Calculated properties

Ge11Ir5O32 in Pmm2, No. 25
functional: r2SCAN
magnetic moment: 0.0 μB per atom